Within r²SCAN, substitutional Cu on the Al site at the Σ7(321)[-111] symmetric tilt grain boundary in CsCl-type RuAl (1.0 at/nm² of solute) is found to have a shortest Cu-Ru contact of 2.51 angstrom, a shortest Cu-Al contact of 2.60 angstrom, a copper solute charge by Bader partitioning of -0.09 e and a change in grain boundary normal expansion with respect to the clean boundary of -0.03 angstrom.